Computed values

| Crystal | Symmetry | System | Method | Electronic DOS in a window of about ±0.4 eV centered on the Fermi energy [states/eV per atom] |
|---|---|---|---|---|
| monoclinic Cu<sub>11</sub>Sb<sub>3</sub> | No. 6 | - | r²SCAN+rVV10 | 0.227 |
| tetragonal MgTi<sub>2</sub>Rh<sub>3</sub> | No. 123 | Ni-for-Rh substitution (Ni<sub>Rh</sub>) (next to 4 Mg, 6 Rh and 4 Ti), 1 in every 12 substituted | PBEsol | 0.818 |
| hexagonal Sc<sub>3</sub>O | No. 182 | neutral interstitial C (C<sub>i</sub>), supercell size: 24 atoms | r2SCAN | 1.030 |
| orthorhombic Sc<sub>5</sub>PBi<sub>4</sub> | No. 71 | - | r2SCAN | 0.205 |